gas-phase reaction Ru(dmpd)2 + NH3 → Ru(dmpd)(NH2) + Hdmpd, dmpd: 2,4-dimethylpentadienyl
functional: transition-state theory on CCSD(T)//PBE0-D3(BJ)
remark: not checked against measurements; the saddle lies below the separated products; the barrier from the reactants' complex may be much higher
lg(k′/s⁻¹) at 200 °C and 100 Pa coreactant partial pressure, pseudo-first-order: -9.3
lg(k′/s⁻¹) at 300 °C and 100 Pa coreactant partial pressure, pseudo-first-order: -5.8
lg(k′/s⁻¹) at 400 °C and 100 Pa coreactant partial pressure, pseudo-first-order: -4.4

Ir (space group Fm3̄m), substrate-free layer, 4.04 nm thick, parallel to the (100) plane, 21 atomic layers, 300 K, current along [011]
functional: r2SCAN meta-GGA
remark: not checked against measurements; a lower magnetic state may have been missed
G_ball/W: 88.5 G₀/nm
specific ballistic conductance G_b/A: 1.69 ×10¹⁵ S/m²
(G_bal/A)/(G_bal/A)_bulk: 0.845
bulk-normalized conductivity (CRTA, same τ as bulk): 0.734

free-standing defect-free graphene with one Ag adatom, at 2% biaxial tensile strain
functional: r²SCAN+rVV10
remark: this method missed its lab check
binding energy at the global-minimum site with respect to the free atom, positive if bound: 0.28 eV
energy of the transition state for crossing the sheet, with the free atom as zero: 10.67 eV
ΔE at the most stable site vs. bulk Ag: 2.88 eV
energy of the penetration transition state referenced to bulk Ag: 13.83 eV

vacancy of W in free-standing monolayer WSSe (Janus 2H)
functional: HSE06 hybrid DFT
remark: such sites, shapes and spins missed their lab check
N_↑ − N_↓ (q = +1): 1 Bohr magnetons
N_↑ − N_↓ (q = 0): 0.0 Bohr magnetons
N_↑ − N_↓ (q = -1): 1 Bohr magnetons

α-cristobalite SiO2(101) with 4.9 F per nm², ligand transfer F* + SiCl(CH3)3 → Cl* + SiF(CH3)3, which hands Cl to a top Si atom (originally bonded to 3 O and 1 F), 1.63 nm² cell
functional: ωB97M-V//r²SCAN+rVV10 with a CCSD(T) cluster correction
remark: not checked against measurements
adsorption energy before reaction (negative if bound): -0.45 eV
reaction energy from the separated reactants to the separated products: 0.16 eV
reaction energy before product desorption, relative to the separated reactants: -0.18 eV
energy to desorb the gaseous product: 0.34 eV

amorphous In-Ga-Zn oxide (In:Ga:Zn = 3:1:2), In atom (bonded to 6 O; 3.27 Å from the defect) at interstitial H (charge -1; as H on metal; nearest metals In at 1.7 Å, In at 3.1 Å, In at 3.3 Å, Ga at 3.6 Å and Zn at 3.7 Å)
functional: HSE06 on r²SCAN geometries
remark: such values missed their lab check, which had only other elements; a learned potential made the glass; usually not the lowest form at this charge
¹¹⁵In NMR quadrupolar coupling parameter C_Q: 273 MHz

dissociation of adsorbed SiI₂(CH₃)₂ into adsorbed SiI(CH₃)₂ and I on Cu(111)
functional: harmonic transition-state theory on rev-vdW-DF2
remark: this method missed its lab check on barriers; an adsorbate has partly split
log10 of the site-normalized backward rate constant in s⁻¹ at unit coverages, 300 °C: -2.7

amorphous MoO₃ with an OH density of 4.1 nm⁻², as a model of native Mo oxide, reaction O-H* + MoCl5 → O-MoCl4* + HCl at a full inhibitor layer of ethanol (bound by EtOH + OH* → C2H5O* + H2O; 3.4 per nm²), 1.46 nm² cell
functional: HSE06-D3(BJ)//r²SCAN+rVV10
remark: not checked against measurements; one patch of a glass that a learned potential made
reaction energy from the separated reactants to the separated products: -0.07 eV

the aqueous cleavage of the Si-N bond of Si(NH2)2F-NHSiH3 (a cluster model of silicon nitride) by HF with H3O⁺, 3 further explicit waters, etchant at 1 mol/L, its parts already together, associative path
functional: PBE0-D3(BJ)/SMD//B3LYP-D4
remark: this method missed its lab check
reactant-complex free energy at 25 °C, referenced to the free reactants: -17.5 kJ mol⁻¹
ΔG(separated reactants → TS1) for Si-F formation with 3 H transfers at 25 °C: -4.2 kJ mol⁻¹
Gibbs free energy at 25 °C of adduct intermediate Int1 referenced to the infinitely separated reactants: -91.4 kJ mol⁻¹
Gibbs energy at 25 °C of the second transition state, where the silicon–oxygen bond forms, referenced to infinitely separated reactants: -74.4 kJ mol⁻¹
free energy of intermediate 2 (an adduct) with respect to the isolated reactants at 25 °C: -102.8 kJ mol⁻¹
Gibbs free energy change for forming the third intermediate (adduct) from the isolated reactants at 25 °C: -91.5 kJ mol⁻¹

SiOCN glass (H atomic fraction 11%, model stoichiometry Si₄₀O₄₀N₁₈C₁₀H₁₄), reaction Si-O + HF → Si-F + H-O of one molecule with one Si-O bond, at one 1.63 Å bond picked for a low transition state, with the attacked Si bonded to 4 O, and the leaving O to 2 Si at an angle of 144° to the bond
functional: PBE0-D3(BJ) on r²SCAN+rVV10 geometries
remark: the same calculation in r2SCAN+rVV10 missed its lab check on reaction energies; the glass is a bond-switching model
product-state energy with the free molecule plus empty glass as the zero of energy (negative = more stable): -1.16 eV

SiH2Cl2 adsorbed on Co/Si-terminated CoSi(100)
functional: detailed balance with unit sticking on rev-vdW-DF2
remark: this method missed its lab check on binding energies; some starts fell apart, so it may be short-lived
log10(k_d/s⁻¹) for desorption at 200 °C: -0.3
log10(k_d/s⁻¹) for desorption at 300 °C: 2.7
log10(k_d/s⁻¹) for desorption at 400 °C: 4.7

H-covered Ge(110) surface, apart from the reacting sites, reaction Cl* + H* → HCl(g) (recombinative desorption) at two bonded surface atoms (Ge-Cl and Ge-H), 1.36 nm² cell
functional: HSE06-D3(BJ)//r²SCAN+rVV10 with a ωB97M-V cluster correction
remark: r2SCAN+rVV10 missed its lab check on barriers
activation barrier: 2.22 eV
reverse reaction barrier relative to the adsorbed product state: 0.35 eV
overall energy barrier including desorption (largest rise from any state to a later one): 2.22 eV

amorphous indium gallium oxide (In:Ga = 1:5 in atomic ratio) with interstitial hydrogen, mean over sites
functional: r²SCAN + transition-state theory
remark: a learned potential made the glass; not checked against measurements
log10 of the proton hop rate (s⁻¹) to another O, lowest-barrier hop, charge state +1, 100 °C: 3.5
log10 of the proton hop rate (s⁻¹) to another O, lowest-barrier hop, charge state +1, 250 °C: 6.2
log10 of the proton hop rate (s⁻¹) to another O, lowest-barrier hop, charge state +1, 400 °C: 7.7

an isolated pair of neutral Co and Hg atoms, lowest electronic state found, head-on collision, by centre-of-mass energy
functional: scalar-relativistic PBE0
remark: not checked against measurements
apsis of the collision at 1000 eV: 0.658 angstrom
apsis of the collision at 3000 eV: 0.4811 angstrom

TiSi₂ (space group Fddd), stacking fault on the (001) plane, with a shift of 1/4[110], axes b < a < c
functional: RPBE on r²SCAN geometries
remark: the same calculation in r2SCAN missed its lab check
planar fault energy: 164 mJ/m²

Ni2Si (space group Pnma), Si vacancy
functional: r2SCAN meta-GGA
remark: not checked against measurements; a lower path may exist
migration volume ΔV_m along [001]: 3.0 Å^3
harmonic TST attempt frequency (Vineyard) for hops along c: 19 THz
magnitude of the imaginary frequency at the saddle point along c: 3.6 THz